First-principles data

r²SCAN+D3(BJ)-ATM run on ScYS3 (R3c) finished: mean electronic relative permittivity = 6.489, long-wavelength refractive index (mean over directions) = 2.547, birefringence (extraordinary less ordinary index) = -0.005
r²SCAN+D3(BJ)-ATM run on FrO₄Rb₂Ta (I4̄2m, no. 121) finished: mean electronic relative permittivity = 2.739, long-wavelength refractive index (mean over directions) = 1.655, birefringence (extraordinary less ordinary index) = -0.002
PBEsol run on LuOPZn (R3̄m, no. 166), -0.8% uniaxial strain along [1-100] (remark: doubtful) finished: mean electronic relative permittivity = 8.851, long-wavelength refractive index (mean over directions) = 2.975
LDA run on AgF₆KTi (P312, no. 149) finished: mean electronic relative permittivity = 2.382, long-wavelength refractive index (mean over directions) = 1.544, birefringence (extraordinary less ordinary index) = -0.133